With PBEsol, with HSE06's band energies, we obtain for TlErSe₂ in R-3m, no. 166 an acoustic-phonon resistivity share ρac/ρ for electrons (nearest 5%) of 10 %, an electron transport relaxation time τe of 9 fs, an electron mobility along the highest-mobility axis (full matrix elements) of 22 cm² V⁻¹ s⁻¹, an abs(S) at ne = 10¹⁸ cm⁻³ (same model) of 580 uV/K, a HSE06 electron DOS effective mass of 2.57 mₑ and an electron mobility perpendicular to the c axis in a tetragonal, trigonal or hexagonal crystal of 18 cm² V⁻¹ s⁻¹.
Calculations on the (102) face of PbCdTe₂ in I-42d, no. 122 with DFT-r2SCAN yield an ionization potential (IP) of 4.9 eV.
Calculations on AlC₂P in I-42d, no. 122 (temperature: 300, grain: 20) with Boltzmann equation in r²SCAN yield an average lattice thermal conductivity at 300 K from the Boltzmann transport equation with r2SCAN of 235.72 W/(m K), a 300 K lattice thermal conductivity (LTC) in the lowest-κ direction from r2SCAN Boltzmann transport calculations of 225.62 W/(m K), a lattice thermal conductivity anisotropy ratio κ_max/κ_min at 300 K (BTE, r2SCAN) of 1.07, a mean phonon Γ/ω at 300 K (r2SCAN BTE) of 0.18 %, a relative coherence contribution to the lattice thermal conductivity at 300 K (BTE, r2SCAN) of 0.31 % and a r²SCAN κl,avg at T = 300 K and grain size d = 20 nm of 22.9 W/(m K).
Calculations on CaAgBiTe₃ in R3m, no. 160 with r²SCAN+rVV10 yield an E_form of -0.7 eV/atom.